crystal & space group & method & result \\
\hline
triclinic Ca7NiMo8O32 & P1 & r2SCANh & D_calc 4.40 g/cm^3; decomposition energy (negative if stable) 23 meV/atom \\
monoclinic Na6Ca3U2O12 & C2 & r2SCAN+rVV10 & volume per atom 14.0 A^3/atom \\